- Na2AuP (Cmcm): phonons at Γ and the response to a field (r²SCAN) static permittivity, as AMSET was given it 21.8, polar phonon's effective energy 23 meV
- AgGaSeS (Cc, #9): phonons at Γ and the response to a field (r²SCAN) static permittivity, as AMSET was given it 9.9, polar phonon's effective energy 29 meV